| Compound | Symmetry | Case | Functional | Remark | Seebeck coefficient (1e+18 cm⁻³ doping, 300 K) [uV/K] | Seebeck coefficient (1e+19 cm⁻³ doping, 300 K) [uV/K] | Seebeck coefficient (1e+20 cm⁻³ doping, 300 K) [uV/K] | Seebeck coefficient (1e+21 cm⁻³ doping, 300 K) [uV/K] |
|---|---|---|---|---|---|---|---|---|
| Al3BC | P63/mmc, No. 194 | CB electrons | r2SCAN with spin–orbit coupling | The undoped crystal's own electrons and holes change the coefficient by 10 μV/K or more up to 10¹⁹ per cm³ at 900 K, and the second set's often at heavier doping and lower temperature too. Those values hang on the gap, and on giving electrons and holes the same relaxation time. r2SCAN usually makes a gap too narrow. HSE06 gives these bands a gap of 0.99 eV | -442 | -249 | -92 | -31 |